Calculated properties

Task: estimate the DFT-r2SCAN result for a (100) slab of tetragonal ordered Sn0.5Si0.5O2 in No. 113 (thickness t = 11.3 Å).
Answer: surface energy σ 1.06 J m-2